DFT results

Formula, Space group, Theory, V/N [Å3/atom]
Ta₃NbSe₈, R3m, r2SCAN+D3(BJ), 22.1